At the r2SCAN+rVV10 level, Ba3V4S13 in C2/c shows a mean electron effective mass of 17.00 electron masses.

At the r2SCAN+rVV10 level, Rb2IrCl4F2 in C2/m, #12 shows an electron mass (at 2° from a) of 4.0 m_e and an electron mass (along b) of 6.6 m_e.

According to r2SCAN+U, orthorhombic TmFeO3 has a largest spin moment within a sphere without 4f moments of 3.93 μB, a mean spin splitting in the top 1 eV of filled states of 0.023 eV, a mean spin splitting in the bottom 1 eV of empty states of 0.007 eV and a best other order less best altermagnet of 27 meV per magnetic atom.

At the r2SCAN shifted to the HSE06 gap level, RbCu(SO4)2 in P-1, #2 shows a refractive index at 589 nm (at 58° from b) of 1.67, a refractive index at 589 nm (at 41° from a) of 2.87 and a refractive index at 589 nm (at 34° from b) of 3.44.

According to DFT-r2SCAN, RhPtZn3Sn2 in P63/mmc, #194 has a bulk modulus of 125 GPa.

At the DFT-r2SCAN level, Ni3Zn2Sn2 in R3m, #160 shows an interband ε2 (0.5 eV) of 59, an interband ε2 (0.75 eV) of 27, an interband ε2 (1 eV) of 22, an interband ε2 (1.25 eV) of 16, an interband ε2 (1.5 eV) of 11 and an interband ε2 (2 eV) of 11.

According to r2SCAN+rVV10, BaPt2P in I41/amd, #141 has a volume of 25.8 Å³ per atom.

According to r2SCAN+U, AgMnO2 in C2/m, #12 has an energy above hull of 0.0 meV/atom and a density of 6.42 g/cm³.

At the r2SCAN+U level, Cs2SrV3F12 in C2/m, #12 shows an energy above hull of 11 meV/atom and a density of 4.06 g/cm³.

According to r2SCAN+rVV10, Sr4La2Sb3O2 in I4/mmm, #139 has an interband ε2 (0.5 eV) of 3.6, an interband ε2 (0.75 eV) of 1.5, an interband ε2 (1 eV) of 0.45, an interband ε2 (1.25 eV) of 1.1, an interband ε2 (1.5 eV) of 1.2 and an interband ε2 (2 eV) of 3.0.

At the DFT-r2SCAN level, Fe3Co in P4/nmm, #129 shows a bulk modulus of 188 GPa.

According to DFT-r2SCAN, VWNiIr in Pmmm has an elastic constant (C11) of 362 GPa, an elastic constant (C12) of 272 GPa, an elastic constant (C13) of 202 GPa, an elastic constant (C22) of 403 GPa, an elastic constant (C23) of 213 GPa and an elastic constant (C33) of 489 GPa.

According to DFT-r2SCAN, AgAlO2 in R3m, #160 has an electron mass (in the ab plane) of 0.55 m_e and an electron mass (along c) of 0.25 m_e.

At the r2SCAN+rVV10 level, Cs3CaSn2Br9 in P-3m1, #164 shows a field gradient Vzz (Ca) of 0.023 ×10²¹ V/m², a field gradient's asymmetry (Ca) of 0.00, a quadrupole coupling size (Ca) of 0.023 MHz, a highest NQR line (Ca) of 0.005 MHz, a field gradient Vzz (Sn) of 0.052 ×10²¹ V/m² and a field gradient's asymmetry (Sn) of 0.00.

According to DFT-r2SCAN, o-P2O5 has an electron mass (along b) of 0.46 m_e, an electron mass (along a) of 0.51 m_e and an electron mass (along c) of 0.73 m_e.

At the r2SCAN+rVV10 level, SrInPuBr6 in P-31c, #163 shows a site moments (Pu) of 4.81 μB.